First-principles data

crystal & space group & system & theory & ionisation energy [eV] \\
\hline
AlInCu2O4 & P-3m1, #164 & (10-10) face, 13.3 Å film & GGA-PBEsol & 4.92 \\